crystal & case & method & remark & E$_{B}$(Ga 2p) − ⟨E$_{B}$(Ga 2p, defect-free film)⟩ [eV] \\
\hline
a-InGaZnO$_{4}$ cooled at a rate of 3 × 10¹² K/s & Ga atom (with a share of the trapped electrons; neighbours O at 1.84, 1.90 and 1.99 Å; nearest metal In at 2.53 Å; 2.38 Å from the defect) at interstitial H (charge -1; as a hydroxyl; nearest metals Ga at 2.4 Å, Ga at 2.4 Å, Zn at 2.5 Å, In at 3.1 Å and In at 3.2 Å) & r2SCAN ΔSCF & not checked against measurements; a learned potential made the glass; metals trap two of the electrons, and in HSE06 such forms are almost never as stable as charge +1; includes a lasting rearrangement of the glass; without the cell's charged background, about 0.2 eV higher per unit of positive charge & -0.38 \\